DFT results

According to PBEsol+DMFT, a neutral Ge monovacancy in CoWGe2Si2 in P4/mmm (24-atom simulation cell) has a largest paramagnetic-state d-shell local moment at long times of 0.147 μB and an instantaneous d-shell moment (maximum over sites) of 1.371 μB.

According to PBEsol+DMFT, a neutral Rh-on-Cr antisite defect in Rh7Cr in Fm-3m (32-atom simulation cell) (remark: doubtful: differences from other cells or methods may come from unequal k-meshes, smearings or other settings) has a largest paramagnetic-state d-shell local moment at long times of 1.699 μB and an instantaneous d-shell moment (maximum over sites) of 2.669 μB.

At the PBEsol+DMFT level, the (001) surface of Al8Co2Fe in Immm (film 15.9 angstroms in thickness) (remark: not the ground state) shows a largest paramagnetic-state d-shell local moment at long times of 0.529 μB, an instantaneous d-shell moment (maximum over sites) of 1.751 μB and a QP mass enhancement of 1.438.

At the PBEsol+DMFT level, the (001) surface of MoRh2O6 in P4_2/mnm (film 9.0 angstroms in thickness) shows a largest paramagnetic-state d-shell local moment at long times of 0.040 μB and an instantaneous d-shell moment (maximum over sites) of 1.540 μB.

At the PBEsol+DMFT level, a (001)-cut slab of Ru6Mo (thickness ≈ 12 Å, indexed as {210} in the underlying cubic cell, Fe substituted for the outermost Ru) shows a largest paramagnetic-state d-shell local moment at long times of 2.342 μB and an instantaneous d-shell moment (maximum over sites) of 2.661 μB.

At the PBEsol+DMFT level, GdNi4In in F-43m shows a largest paramagnetic-state d-shell local moment at long times of 0.090 μB, an instantaneous d-shell moment (maximum over sites) of 1.014 μB and a QP mass enhancement of 1.491.

According to PBEsol+DMFT, the (11-20) surface of Co2ZrP2 in P-3m1 (film 7.3 angstroms in thickness) has a largest paramagnetic-state d-shell local moment at long times of 0.481 μB, an instantaneous d-shell moment (maximum over sites) of 1.455 μB and a QP mass enhancement of 1.448.

At the PBEsol+DMFT level, the (11-20) surface of V4C2PS in P-6m2 (film 4.6 angstroms in thickness) shows a largest paramagnetic-state d-shell local moment at long times of 0.318 μB, an instantaneous d-shell moment (maximum over sites) of 1.844 μB and a QP mass enhancement of 1.281.

According to PBEsol+DMFT, the (100) surface of CrMn2GeN in I4/mcm (film 10.3 angstroms in thickness) has a largest paramagnetic-state d-shell local moment at long times of 3.286 μB and an instantaneous d-shell moment (maximum over sites) of 3.495 μB.

At the PBEsol+DMFT level, FeMnTa2 in P4/mmm shows a largest paramagnetic-state d-shell local moment at long times of 0.723 μB, an instantaneous d-shell moment (maximum over sites) of 1.812 μB and a QP mass enhancement of 1.758.

According to PBEsol+DMFT, the (10-10) surface of Fe3RuTa2 in P6_3/mmc (film 8.2 angstroms in thickness) has a largest paramagnetic-state d-shell local moment at long times of 2.146 μB, an instantaneous d-shell moment (maximum over sites) of 2.542 μB and a QP mass enhancement of 2.636.

At the PBEsol+DMFT level, a neutral Ni vacancy in Rb2CdNiF6 in Fm-3m (40-atom cell) (remark: not the ground state) shows a largest paramagnetic-state d-shell local moment at long times of 1.744 μB and an instantaneous d-shell moment (maximum over sites) of 1.832 μB.